Task: estimate the RPBE on r²SCAN+rVV10 geometries result for bulk monoclinic (P21/c) HfO2 (clamped to the polar phase's lattice in its (001) plane, twofold axis a along the polar phase's long axis) (remark: not checked against measurements).
Answer: energy relative to the polar phase at that lattice -77 meV per formula unit